formula; symmetry; case; theory; remark; electron effective mass m* [m0]
monoclinic LiNaS2; C2/m, #12; -; LDA; -; 0.52
TiSiO4; Pmc21; -; WC; doubtful; 2.41
monoclinic SiGe2S6; C2, #5; -; GGA-PBE; -; 0.53
rhombohedral InAlSc2O6; R3, #146; -; GGA-PBE; -; 0.46
monoclinic Al6AsP2Sb3; Cm, #8; -; GGA-PBE; -; 0.13
In4TeSeS2; Pm; sheet, 1 layer; r2SCAN+D3(BJ); -; 0.23
orthorhombic Sr2Li2CTe; Pmn21, #31; -; GGA-PBEsol; -; 0.20
Mg2CdZn3O6; Cm; -; r2SCAN+D3(BJ)-ATM; -; 0.24
rhombohedral Sc4Sb3AsSe8Te4; R3m, #160; -; PBE+D3(BJ); -; 0.44
monoclinic Al3Ga3InYN8; Pm, #6; -; optB88-vdW; -; 0.23
rhombohedral Sn2SeO3; R-3m, #166; -; LDA; -; 0.28
monoclinic Ge4SnSiN8; Pm, #6; -; GGA-PBEsol; -; 0.26
tetradymite-type Sb2SeTe2; -; two-dimensional crystal, thickness of 3 layers; RPBE+D3(BJ); -; 0.09
monoclinic Ga3InTe2SeS; Cm, #8; -; r2SCAN+D4; -; 0.17
cubic PbCsBr3; Pm-3m, #221; -; r²SCAN; -; 0.23
monoclinic AuRbCl3; C2/m, #12; -; revTPSS; -; 0.33
orthorhombic Al2In3As4P; Imm2, #44; -; GGA-PBE; -; 0.04
monoclinic Zn2Ga2InAlO8; C2/m, #12; -; r2SCAN+D4; -; 0.27
monoclinic Cs2K2Ag2SbBi; Pm, #6; -; LDA; -; 0.19
tetragonal NbAlO4; I-4m2, #119; -; r²SCAN; doubtful; 0.57
rhombohedral GeBiInTe4; R3m, #160; -; r²SCAN; doubtful: the gap is so narrow that the bands may be inverted; 0.16
monoclinic Ag2CsCl2Br; P21/m, #11; -; GGA-PBEsol; -; 0.45
Sc3In2GaN6; P2/m; -; r²SCAN; -; 0.53
cubic Al4BiLa3O12; Im-3m, #229; -; TPSS; -; 1.08